Within r2SCAN+rVV10, the rubidium gallium aluminum telluride RbGaAl2Te5 [Cm] is found to have a V/N of 34.1 Å3/atom. Within GGA-PBEsol, the calcium platinum hydride CaPtH2 [P4/mmm] is found to have a V/N of 11.7 Å3/atom. the gold rhenium oxide AuReO4 [C2/c] was studied in r²SCAN, where its electron DOS mass equals 2.43 m0, its lightest principal electron mass equals 0.91 m0, its effective electron mass m_n* in the direction of largest mass equals 6.93 m0, its energy of the next band above the CBM at the same k-point, relative to the CBM equals 0.59 eV, its m*_DOS,h equals 6.70 m0 and its smallest principal effective mass of holes equals 1.39 m0. Within GGA-PBEsol, CaTaO3(OH) [P21] is found to have an enthalpy of formation of -2.67 eV/atom. Within r2SCAN with independent particles and HSE06's gap, at long wavelengths, the strontium magnesium molybdenum nitride SrMg2MoN4 [I-42m] is found to have an IPA birefringence Δn(0) in the static limit of 0.012 and an index of refraction n(λ → ∞) at the independent-particle level of 2.38. Within r²SCAN, the Lu-Ir compound Lu3Ir [Pnma] is found to have a ρ of 12.14 g/cm³, an energy above the convex hull of competing phases of -5 meV/atom, an E_coh of 5.69 eV/atom and a density of states at the Fermi level of 0.66 per eV per atom. Within r²SCAN, the La-Ag compound LaAg5 [F-43m] is found to have an enthalpy of formation of -0.19 eV/atom. Within r2SCAN+rVV10, NaIO3·H2O [P1] is found to have a V/N of 12.0 Å3/atom. Ga2GeS5 [C2] was studied in r²SCAN, where its magnetic moment equals 0.00 μB per atom. CuSeCN [P63mc] was studied in r²SCAN, where its V/N equals 19.5 Å3/atom. Within HSE, the cesium barium antimonide Cs4BaSb2 [R3m] is found to have a calculated minimum direct energy gap of 1.61 eV. CrSCl [I41md] was studied in HSE, where its calculated band gap equals 2.75 eV.